crystal, theory, remark, largest local moment [Bohr magnetons], saturation magnetic polarisation J_s [T], FM stabilisation energy against the most favourable competing order [meV per magnetic atom]
double perovskite UNiSr2O6, r²SCAN+U+rVV10, the magnetic order is undecided, 1.69, 0.00, 0.0